Simulation summary

## CuPd2Ca2 [Fdd2]
HSE06 results
calculated band gap: 0.00 eV

## MgYHgIn [Imm2]
r²SCAN results
calculated band gap: 0.00 eV

## Au4LaBa(100) surface [I-4m2], film thickness 8.4 Å
HSE06 results
calculated band gap: 0.00 eV

## In4AlP2Sb3 [Cm]
SCAN+rVV10 results
remark: doubtful: the gap is so narrow that the bands may be crossed or inverted
calculated band gap: 0.02 eV

## GeSi5(001) surface [P2/c], H-passivated thin film, t = 16.4 Å
sX-LDA results
remark: doubtful: the cell's symmetry or starting geometry may have kept it from a lower structure
calculated band gap: 1.08 eV

## LiH4PCO3 [P21/c]
HSE06+D3 results
calculated band gap: 7.64 eV

## CoIr [P-6m2]
LDA results
calculated band gap: 0.00 eV

## CoMoNbTi(100) surface [Imm2], film thickness 11.1 Å
HSE06 results
calculated band gap: 0.00 eV

## Ca6SeTe5(010) surface [C2/m], film thickness 6.6 Å
HSE06 results
calculated band gap: 1.71 eV

## InPd2SrSi(100) surface [P4/nmm], film thickness 6.5 Å
HISS results
calculated band gap: 0.00 eV

## Al3IrRu2Sc3(10-10) surface [P-62m], film thickness 17.6 Å
N12 results
calculated band gap: 0.00 eV

## Bi2Pd4Sr, (001)-cut slab, ~11 Å thick, indexed on the ordered crystal's axes, outermost Bi replaced by Sb
HSE03 results
calculated band gap: 0.00 eV

## YGa3 [R-3m], (0001) surface, 9.2 Å film
vdW-DF3-opt2 results
calculated band gap: 0.00 eV

## AlNiPdRh(110) surface [F-43m], film thickness 8.4 Å
HSE12s results
calculated band gap: 0.00 eV

## TaMoS3Se [Cm], sheet, 2 layers
r²SCAN results
calculated band gap: 0.00 eV

## Al6NbTi(010) surface [C2/m], film thickness 7.6 Å
PBEsol results
calculated band gap: 0.00 eV